Compound, Space group, System, Functional, Bader charge of the Ru atom in charge state +1 [e], Bader charge of the Ru atom in charge state 0 [e]
ordered AlSb₀.₇₅As₀.₂₅, P4̄3m, "Ru_Al, an ordered alloy", r2SCAN+rVV10, -0.12, -0.13